{"compound": "SiH2I2 adsorbed on 4H-SiC(0001), with one OH on each top Si atom", "system": "coverage 1.02 per nm², intact", "method": "r2SCAN+rVV10", "remark": "an idealized termination", "smallest interatomic distance between non-bonded adsorbate I and surface H atoms [Å]": 3.08, "largest I-Si bond length change, adsorbed minus free molecule [Å]": 0.003, "largest Si-H bond length change, adsorbed minus free molecule [Å]": 0.001}
{"compound": "the reaction C2H5* + O* → CH3CH* + OH* on Mo(111)", "method": "rev-vdW-DF2", "d(C–H) at the transition state for the bond being cleaved [Å]": 1.48, "forming H-O bond distance at the TS [Å]": 1.27, "imaginary frequency of the transition state (magnitude, rigid slab) [cm^-1]": 1498, "Bader charge on the adsorbate in the transition state (net) [e]": -1.47, "ZPVE correction to the forward barrier height [eV]": -0.13}
{"compound": "bare θ-TaN(0001), ending in Ta", "system": "surface Ta atom (bonded to 3 N; level with the surface's top heavy atom; one of 12 alike)", "method": "PBEsol ΔSCF on r2SCAN+rVV10 geometries", "remark": "its lab check passed, but had no case like this", "Ta 4f7/2 core-level shift with respect to the substrate line [eV]": -0.73}
{"compound": "Si4O5N2 glass", "system": "one Ne atom", "method": "r2SCAN on r2SCAN+rVV10 geometries", "remark": "not checked against measurements; a learned potential made the glass", "solution energy at the most stable site (relative to the free gas, negative if bound, median of 5 cells) [eV]": -0.05}
{"compound": "alpha-quartz SiO2", "space_group": "P3221, trigonal", "system": "carbon on the oxygen site neighboring hydrogen in an interstitial position, charge 0, spin 1/2, about C1 symmetry, nucleus: O with 2 Si at 1.61 Å, 3.3 Å from the atom with the most spin", "method": "r2SCAN on HSE06 geometries", "¹⁷O quadrupolar coupling constant CQ [MHz]": -5.21, "integrated spin magnetization in the atom's Voronoi volume [electrons]": 0.010}
{"compound": "GaN with SiO2 films on its polar faces", "system": "interstitial H (charge -1; 4.6 Å into the GaN from the interface at the N face (000-1) of GaN; nearest its centre are H at 0.0 Å, Ga at 1.8 Å and Ga at 1.8 Å) in a stack", "method": "PBEsol on HSE06 geometries", "remark": "atoms' shifts narrowly missed their lab check; one small model of the interface", "change in Ga 2p binding energy on introducing the defect (initial-state model, 2-atom average at 1.8 Å from the defect centre) [eV]": -0.67, "initial-state Ga 2p binding energy shift due to the defect, for a single atom 1.9 Å from the defect centre [eV]": -0.62, "defect-induced chemical shift of the nitrogen 1s binding energy (initial state, one atom, lower-valued of 2 environments at 2.3 Å from the defect centre) [eV]": -0.58, "defect-induced ΔEB(N 1s) (initial state, one atom 2.3 Å from the defect center, higher of 2 distinct values there) [eV]": -0.50, "initial-state N 1s binding-energy shift caused by the defect (mean over 2 atoms 2.4 Å from the defect's centre, the 3rd highest in value of 3 sorts there) [eV]": -0.75, "initial-state ΔBE(N 1s) due to the defect (single atom, 2nd highest ΔBE of 3 site types 2.4 Å from defect center) [eV]": -0.71}
{"compound": "amorphous InGaZnO4 generated with a cooling rate of 3 K/ps", "system": "O atom (of those within 4 Å) whose 1s level changes most at interstitial H (charge -1)", "method": "HSE06 ΔSCF on r2SCAN geometries", "remark": "not checked against measurements; a learned potential made the glass; without the cell's charged background, about 0.2 eV higher per unit of positive charge; most sites include a lasting rearrangement of the glass; most sites probably have a lower form", "mean O 1s binding energy of 28 sites minus that of all O atoms in the defect-free film [eV]": -0.32, "Eb(O 1s, lowest of 28 sites) − Eb(O 1s, defect-free film mean) [eV]": -1.16, "O 1s BE shift vs. the defect-free film's O mean (highest of 28 sites) [eV]": 0.77, "mean O 1s binding-energy shift of the 3 sites coordinated by 2 Ga and 1 Zn, referenced to the mean for O in the defect-free film [eV]": -0.15, "avg. ΔBE(O 1s) (5 sites bonded to 2 In + 1 Ga + 1 Zn, vs. mean O BE of the defect-free film) [eV]": -0.11, "mean O 1s binding-energy shift of the 4 sites coordinated by 1 In and 2 Ga, referenced to the mean for O in the defect-free film [eV]": -0.23}
{"compound": "Re + Pt system (two neutral atoms in free space)", "system": "different orbitals for different spins, lowest state found", "method": "scalar-relativistic LDA", "remark": "unlike r2SCAN's", "net number of unpaired electrons at 1.3 Å": 1, "net number of unpaired electrons at 1.8 Å": 3}
{"compound": "5-layer stack of BN in Ab Ca Bc Ca Ac stacking", "system": "atomic planes listed from the bottom, A/B/C for anions and a/b/c for cations", "method": "r2SCAN+rVV10", "remark": "not checked against measurements", "V_2 − V_1 (mean electrostatic potential at each layer's atoms, layers numbered from the bottom) [mV]": -93.9, "charge transfer (CT) in electrons from lower layer 1 to upper layer 2 [×10¹² cm⁻²]": 2.94, "V_3 − V_2 (mean electrostatic potential at each layer's atoms, layers numbered from the bottom) [mV]": -118.7, "charge transfer (CT) in electrons from lower layer 2 to upper layer 3 [×10¹² cm⁻²]": 3.24, "V_4 − V_3 (mean electrostatic potential at each layer's atoms, layers numbered from the bottom) [mV]": 117.8, "charge transfer (CT) in electrons from lower layer 3 to upper layer 4 [×10¹² cm⁻²]": -3.27}
{"compound": "Mo(CO)6 on AlN(0001) with 75% of top Al sites capped by NH2 and 25% by NH3", "system": "adsorbed without dissociation, 1.00/nm²", "method": "ωB97M-V//r2SCAN+rVV10", "remark": "not checked against measurements; the slab has an unscreened polarization field", "adsorption energy, negative when adsorption is favourable [eV]": -0.51}
{"compound": "BH2OCH(CH2N(CH3)2)(CH3)(ads) on Ni(111)", "method": "rev-vdW-DF2", "zero-point energy change on adsorption (ΔZPE) [eV]": -0.13, "adsorbate net charge from Bader charge analysis [e]": -0.15, "adsorption-induced work function shift Δφ for a surface area of 0.85 nm² per adsorbate [eV]": -1.49, "highest adsorbate normal-mode frequency (harmonic approximation) [cm^-1]": 3059}
{"compound": "bare Ru(0001)", "system": "reaction [C2H5S]* + HfCl4 → Cl* + [C2H5S]HfCl3 at a full inhibitor layer of diethyl disulfide (bound by Et2S2 → 2 C2H5S*; 2.5 per nm²), 1.57 nm² cell, gas at 10 Pa", "method": "transition-state theory on r2SCAN+rVV10", "remark": "not checked against measurements; no saddle was found; the products lie above the transition state; with estimated vibrations", "lg of the reactive collision probability at the surface at 250 °C": -10.3}
{"compound": "amorphous indium gallium oxide with an atomic In:Ga ratio of 1:1", "system": "In atom (neighbours O at 2.08, 2.09, 2.21, 2.22, 2.23 and 2.34 Å; nearest metal In at 3.14 Å; 4.95 Å from the defect) at an O vacancy (charge +1; the missing O was bonded to 3 Ga; nearest metals Ga at 1.9 Å, Ga at 2.1 Å, Ga at 2.3 Å, Ga at 3.3 Å and In at 3.4 Å)", "method": "LAK on r2SCAN geometries", "remark": "not checked against measurements; a learned potential made the glass; the structure isn't a minimum in HSE06; it may ionize in a larger cell; the isotropic part lacks core polarization; this form is never the stable one in HSE06", "¹¹⁵In Fermi contact hyperfine coupling [MHz]": 99.0, "principal value of A(¹¹⁵In) with the smallest magnitude [MHz]": 95.0, "¹¹⁵In hyperfine interaction along the principal axis of second-strongest coupling [MHz]": 95.0, "largest-magnitude principal value of the ¹¹⁵In hyperfine tensor [MHz]": 106}
{"compound": "N on O's site in amorphous Ga-Zn oxide (Ga:Zn = 5:1)", "system": "at an O site originally bonded to Ga at 1.83 Å, Ga at 1.84 Å, Ga at 1.92 Å", "method": "HISS", "remark": "a learned potential made the glass; not checked against measurements, and a related check on crystals missed; one site in one model", "(-/+) level's depth below the conduction band minimum [eV]": 2.50, "(-/+) level relative to the valence band maximum [eV]": 1.82}
{"compound": "adsorbed CH3 on Si/Ti-terminated Ti5Si3(0001)", "method": "r2SCAN+rVV10//rev-vdW-DF2", "remark": "the same calculation in rev-vdW-DF2 missed its lab check on binding energies; run without spin, with rev-vdW-DF2's change with spin added; the program warned about an electronic state", "Gibbs free energy change on adsorption (harmonic) at 200 °C and 10 Pa [eV]": -1.86, "Gibbs free energy change on adsorption (harmonic) at 300 °C and 10 Pa [eV]": -1.61, "Gibbs free energy change on adsorption (harmonic) at 400 °C and 10 Pa [eV]": -1.35}
{"compound": "gas-phase SiCl3⁺ formation via e⁻ + Si(SiCl3)Cl → SiCl + SiCl3⁺ + 2e⁻", "method": "r2SCAN-D4//ωB97X-D3(BJ)", "remark": "not checked against measurements", "0 K thermochemical limit for the reaction [eV]": 10.32}
{"compound": "amorphous indium gallium zinc oxide with an atomic ratio of In:Ga:Zn = 1:1:4", "system": "Zn atom (bonded to 4 O; 3.55 Å from the defect) at interstitial H (charge -1; as a hydroxyl; nearest metals In at 2.4 Å, Zn at 2.5 Å, In at 2.6 Å, Zn at 2.6 Å and Ga at 3.5 Å)", "method": "r²SCAN", "remark": "not checked against measurements; a learned potential made the glass; it may ionize in a larger cell; metals trap two of the electrons, and in HSE06 such forms are almost never as stable as charge +1; without the cell's charged background, about 0.2 eV higher per unit of positive charge; with the core hole its sign may differ", "initial-state zinc 1s core-electron binding energy minus its mean value in the film without defects [eV]": -0.52, "initial-state ΔBE(Zn 1s) vs. the same atom without the defect [eV]": -0.05}
{"compound": "the gas-phase reaction SiH2Et2 → SiH2Et + Et", "method": "a collision-limit estimate on PBE0-D3(BJ)", "remark": "not checked against measurements", "upper limit of log10 k∞ (k∞ in s⁻¹) at 200 °C": -17.5, "upper limit of log10 k∞ (k∞ in s⁻¹) at 300 °C": -10.9, "upper limit of log10 k∞ (k∞ in s⁻¹) at 400 °C": -6.3}
{"compound": "W substituting for Al at the Σ3 (111)[1-10] symmetric tilt grain boundary in NiAl with the CsCl structure", "system": "lowest-energy site, one solute atom per 0.57 nm²", "method": "r²SCAN", "shortest W-Ni distance from the solute [Å]": 2.57, "shortest W-Al distance from the solute [Å]": 2.94, "Bader charge of the W solute [e]": 0.54, "magnetic moment of the W solute (Hirshfeld) [μB]": 0.00, "tungsten solute atomic volume from Voronoi analysis [Å3]": 13.8}
{"compound": "gaseous BCl(OH2)⁺", "system": "doublet, cation of: aquachloroboron", "method": "ωB97X-D3(BJ)", "B Hirshfeld charge [e]": 0.30, "Cl Hirshfeld charge [e]": 0.12, "Hirshfeld charge on the aqua ligand [e]": 0.57, "Hirshfeld spin on B": 0.79, "Hirshfeld spin on Cl": 0.11, "Hirshfeld spin population on the aqua ligand": 0.1}
{"compound": "bulk solid Ga2O3", "space_group": "C2/m", "system": "etch reaction 1/2 Ga2O3(s) + 3 HCl(g) + CO(g) → GaCl3(CO)(g) + 1.5 H2O(g)", "method": "ωB97M-V//r2SCAN+rVV10", "remark": "only r2SCAN+rVV10 has a lab check's verdict", "ΔE_rxn per atom removed (overall reaction) [eV]": -0.26}
{"compound": "SiH adsorbed on Si-terminated ZrSi2(021) (axes c < a < b)", "method": "rev-vdW-DF2", "adsorbate net charge from Bader charge analysis [e]": -0.32, "adsorption-induced work function shift Δφ for a surface area of 0.92 nm² per adsorbate [eV]": -0.17, "highest adsorbate normal-mode frequency (harmonic approximation) [cm^-1]": 2124}
{"compound": "amorphous TiO2 with 4.1 OH per 100 Å² of surface", "system": "reaction RuCpEt(CO)2 → Ru(C5H5)Et(CO)* + CO (RuCpEt(CO)2 = dicarbonyl(cyclopentadienyl)(ethyl)ruthenium), cell footprint 1.46 nm², gas pressure set to 10 Pa", "method": "transition-state theory on optB88-vdW//r2SCAN+rVV10", "remark": "r2SCAN+rVV10 missed its lab check on sticking probabilities; one patch of a glass that a learned potential made; with estimated vibrations", "log k (base 10, k in s⁻¹) for the surface reaction from the adsorbed state at 250 °C": -6.7}
{"compound": "wz-GaN:Be,Ti with 8.33% Be and 8.33% Ti as percentages of all cation sites", "system": "relaxed lattice parameters and positions (zero stress), one Ga40Be4Ti4N48 SQS, no configurational averaging", "method": "HSE06", "remark": "not checked against measurements", "√(C33^D/ρ) [km/s]": 8.06}